[ωB97X-D3(BJ)] gaseous Ge(NH2)2⁺, doublet, cation of: diamidogermanium: ZPVE = 1.395 eV, lowest harmonic vibrational frequency = 170 cm-1, highest harmonic vibrational frequency = 3647 cm-1
[ωB97X-D3(BJ)] gaseous GaBr3(py), name: tribromo(pyridine)gallium: ZPVE = 2.590 eV
[ωB97X-D3(BJ)] gaseous PHF2⁺, doublet, cation of: difluorophosphine: ZPVE = 0.404 eV
[ωB97X-D3(BJ)] gaseous Mo(iPrCp), name: (isopropylcyclopentadienyl)molybdenum: ZPVE = 4.572 eV
[ωB97X-D3(BJ)] gaseous ZnEt(OSiH3), name: ethyl(siloxo)zinc: ZPVE = 2.575 eV
[ωB97X-D3(BJ)] gaseous GaMe(OtBu)⁻, singlet, anion of: (tert-butoxo)(methyl)gallium: ZPVE = 4.324 eV
[ωB97X-D3(BJ)] gaseous W(CO)2, name: dicarbonyltungsten: ZPVE = 0.438 eV, lowest harmonic vibrational frequency = 110 cm-1, highest harmonic vibrational frequency = 2049 cm-1
[ωB97X-D3(BJ)] gaseous SbMe2(iPr), name: isopropyldimethylantimony: ZPVE = 4.545 eV
[ωB97X-D3(BJ)] gaseous YI2(OH)⁺, doublet, rearranged, cation of: hydroxodiiodoyttrium: ZPVE = 0.388 eV, lowest harmonic vibrational frequency = 69 cm-1, highest harmonic vibrational frequency = 3927 cm-1
[ωB97X-D3(BJ)] gaseous InCl2(NEt2), name: dichloro(diethylamido)indium: ZPVE = 3.859 eV
[ωB97X-D3(BJ)] gaseous Pt(CO)2⁺, doublet, cation of: dicarbonylplatinum: ZPVE = 0.447 eV, lowest harmonic vibrational frequency = 74 cm-1, highest harmonic vibrational frequency = 2356 cm-1
[ωB97X-D3(BJ)] gaseous Fe(OH), name: hydroxoiron (remark: a ground state's spin is unsure): ZPVE = 0.311 eV
[ωB97X-D3(BJ)] gaseous GeI⁻, triplet, anion of: iodogermylidyne radical: ZPVE = 0.012 eV, harmonic frequency = 187 cm-1
[ωB97X-D3(BJ)] gaseous NbF4Cl⁻, doublet, anion of: chlorotetrafluoroniobium: ZPVE = 0.236 eV, lowest harmonic vibrational frequency = 57 cm-1, highest harmonic vibrational frequency = 659 cm-1
[ωB97X-D3(BJ)] gaseous Hf(NH2)2(NMe2)⁺, singlet, cation of: diamido(dimethylamido)hafnium: ZPVE = 3.606 eV
[ωB97X-D3(BJ)] gaseous Sb(OMe)3⁻, doublet, anion of: trimethoxoantimony: ZPVE = 3.328 eV